We ran DFT-r2SCAN on TiNi12Sn3 (P4/mmm) and found that its mean Bader charge on titanium atoms is 1.46 e, its mean Bader charge on nickel atoms is -0.26 e and its mean Bader charge on tin atoms is 0.57 e.
We ran DFT-HSE06 on K2LiAgF6 (Fm-3m) and found that its calculated direct band gap is 2.78 eV.
When Ca2NI (P6_3/mmc) is calculated with GW (G0W0@r2SCAN), the calculated bandgap energy is 3.69 eV.
We ran DFT-r2SCAN on Sr3Pd4Sn4 (Immm) and found that its formation energy per atom is -0.75 eV/atom.
When CsBa2Cr2H11 (I4/mmm) is calculated with DFT-r2SCAN, the separation of the two highest valence bands in the VBM spin channel is 0.00 eV.
When Zr2Ag (I4/mmm) is calculated with DFT-r2SCAN (remark: metallic, and in good metals electrons carry most of the heat), the electronic thermal conductivity κe at 300 K estimated using the Wiedemann-Franz law is 28 W m-1 K-1, the Pugh ratio (K/G) is 2.56, the longitudinal elastic wave velocity (vl) is 4.66 km/s, the transverse acoustic velocity is 2.36 km/s, the average speed of sound is 2.64 km/s, the characteristic Debye temperature Θ is 284 K and the theoretical minimum κL is 0.68 W m-1 K-1.
When Y3Rh8In (R3m) is calculated with DFT-r2SCAN, the plasma energy ħω_p is 3.12 eV, the √⟨v_F²⟩ is 2.75 ×10⁵ m/s, the bulk resistivity × electron mean free path is 15.9 ×10⁻¹⁶ Ω m², the minimum plasma energy ħω_p is 2.79 eV, the maximum Drude plasma frequency is 3.27 eV and the best-axis ρλ is 14.6 ×10⁻¹⁶ Ω m².
We ran DFT-r2SCAN on ScPtCu (Cmcm) and found that its imaginary part of the interband dielectric function at 3 eV is 14 and its imaginary part of the interband dielectric function at 5 eV is 11.